DFT results

| compound | symmetry | theory | remark | mixing enthalpy with respect to P$\bar{4}$3m AgBC$_4$N$_4$ and P$\bar{4}$3m AgBC$_4$P$_4$ [meV/atom] |
|---|---|---|---|---|
| AgBC$_4$PN$_3$ | R3m, #160 | DFT-PBEsol | doubtful: the cell and its end members may not have kept one structure | -27.36 |